DFT results

Li₉Ag₄ (Fmm2) / r²SCAN / meta-GGA (r2SCAN) adsorption energy for *S -2.91 eV
LiBa₂Fe₂N₃ (C2/c) / r²SCAN / volumetric mass density 5.26 g/cm^3 / energy above the convex hull of competing phases -58 meV atom⁻¹ / E_coh 4.32 eV atom⁻¹
NaBiTe₂ (R3̄m) / an optimally tuned hybrid with spin-orbit coupling / calculated energy gap 0.77 eV
HgGe₂O₅ (P1̄) / DD-RSH-CAM with spin-orbit coupling / offset of the lowest direct gap above the band gap calculated with DD-RSH-CAM 0.36 eV
MgZn₇Ga₁₆Ge₈N₃₂ (I4̄2m) / r2SCANh / net magnetization 0.00 μB/atom
stannite Cu2HgGeTe4 (I-42m), (001) surface, another cut / r²SCAN / E_surf 0.49 J/m2
Sc₄₈C₂₄N (P3̄1m), spin-unpolarized / r²SCAN / volumetric mass density 3.17 g/cm^3 / E_coh 5.78 eV atom⁻¹ / DOS at E_F 0.787 per eV per atom
Na₄(O₂)₃ (Cc) / HSE06 / calculated minimum vertical gap between the valence and conduction bands 1.81 eV / volumetric mass density 2.44 g/cm^3 / energy above the convex hull of competing phases 36 meV atom⁻¹
LaSbTe (P4/nmm) / r²SCAN / average volume per atom 31.6 Å^3/atom
Nb₃Mo (Fm3̄m), (111) surface plane / r²SCAN / workfunction 3.79 eV
Cu2GeTeS2 (Imm2), Mo on Cu's site / r2SCAN, against HSE06's band edges / donor ionization energy 0.24 eV / deepest defect transition level, from the nearer of the VBM and CBM 0.24 eV / defect emission peak energy 0.64 eV
SrHf(AsO₄)₂ (C2/m) / r²SCAN / equilibrium crystal shape (ECS) elongation 1.13 / flatness of the minimum-surface-energy crystal shape 1.52 / relative area of the most exposed facet family in the Wulff construction 55 % / average surface energy γ_avg of the Wulff particle 0.71 J/m2 / E_f of a 5 nm nanoparticle -2.298 eV atom⁻¹ / equilibrium crystal shape (ECS) sphericity Ψ 0.828
Pd₂CuAl (Fm3̄m), neutral Al vacancy (V_Al) / r²SCAN / total magnetic moment difference (cell with one vacancy minus perfect cell) 0.00 μ_B
SrPd₂Zn₄ (P4₂/mnm) / r²SCAN / volumetric mass density 7.57 g/cm^3 / energy above the convex hull of competing phases 6 meV atom⁻¹ / E_coh 2.77 eV atom⁻¹ / DOS at E_F 0.30 per eV per atom
Hg2Cd2ZnSe5 (I-4m2) / r²SCAN / volumetric mass density 6.50 g/cm^3 / energy above the convex hull of competing phases 16 meV atom⁻¹ / E_coh 2.28 eV atom⁻¹
Mg24Zn7TiTe32 (P-43m) / r2SCAN+rVV10 / volumetric mass density 4.16 g/cm^3 / energy above the convex hull of competing phases 30 meV atom⁻¹ / E_coh 3.08 eV atom⁻¹
Ba₃Zr₂O₇ (I4/mmm) / HSE06 / average volume per atom 15.9 Å^3/atom
LaAgF₄ (P6̄) / r²SCAN / average volume per atom 14.6 Å^3/atom
Pd5PbSb (P4/mmm) / r²SCAN / incompressibility 139 GPa
Li₂Mn₃Si₃O₁₀ (C2/c) / r2SCAN+U / average volume per atom 11.2 Å^3/atom
Pd₁₃B₂ (P1̄), He interstitial (Heᵢ) / r²SCAN / interstitial helium binding energy -3.05 eV / partial atomic volume of a single added He atom 9.2 Å³ / ΔM_tot of the cell on adding one He atom 0.00 μ_B
CrRh2Te4 (C2/m), neutral Cr vacancy, Cr-rich / r²SCAN / defect formation energy 0.03 eV
BaZn₂O₃ (Immm), Zn self-interstitial (Znᵢ) / r2SCAN, against HSE06's band edges / deepest defect transition level, from the nearer of the VBM and CBM 0.34 eV
Tb₈Cu₃Te₁₆ (P1) / r2SCAN+rVV10 / volumetric mass density 7.58 g/cm^3 / energy above the convex hull of competing phases 13 meV atom⁻¹ / DOS at E_F 0.06 per eV per atom